Simulation summary

DD-PBE0 on HSE06 geometries gives Os on Ge's site in rutile GeO2 (P42/mnm) (charge 0, spin 1, about D2h symmetry, nucleus: Ge with 6 O at 1.86 to 1.91 Å, 3.46 Å from the atom with the most spin, mean of 4 alike) a germanium-73 quadrupole coupling constant (QCC) of 17.6 MHz and an atomic spin population (Voronoi partitioning) of 0.004 electrons.
r²SCAN on HSE06 geometries predicts that interstitial hydrogen paired with a germanium substitutional on yttrium in cubic yttrium oxide (Ia-3, #206) (charge -1, spin 1/2, on the Y site with 6 O at a mean 2.28 Å, about C1 symmetry, nucleus: Ge with 2 O at 1.92 to 1.93 Å, part of the defect and with the most spin) (remark: this charge is never the stable one) has a germanium-73 quadrupole coupling constant (QCC) of 55.5 MHz and an atomic spin population (Voronoi partitioning) of 0.436 electrons.